- LaCoAs2 (P4/nmm), using the LaCoSb2 cell parameters: WC net magnetization 0.3 μB per atom